DFT results

crystal  functional  remark  reaction enthalpy change, ΔH_rxn (298 K) [kJ mol⁻¹]
gas-phase reaction ZrCp2Me2 + H2O → ZrCpMe2(OH) + CpH  CCSD(T)//PBE0-D3(BJ)  not checked against measurements  45.6